First-principles data

Task: estimate the r2SCAN+rVV10 result for the HCHO adsorption complex on OH-covered amorphous SiO₂, with 4.1 OH groups/nm² (molecular adsorbate, areal density 0.69 nm⁻²) (remark: one small patch, and a learned potential made the glass; the surface is metastable, as it has a lower form; at best metastable, as a reacted form is lower in r2SCAN+rVV10).
Answer: shortest O-H···O hydrogen bond length, from surface H to acceptor O 1.84 Å, largest adsorption-induced change in C-O bond length 0.014 Å and largest adsorption-induced change in C-H bond length -0.009 Å

Task: estimate the r2SCAN+rVV10 result for PF₃/hydroxylated α-Al₂O₃(0001), bridging OH density 15.3 nm⁻² (molecular adsorbate, areal density 0.73 nm⁻²).
Answer: min. d(H···F), H-bond with surface O-H as the donor 2.08 Å and largest adsorption-induced change in P-F bond length 0.015 Å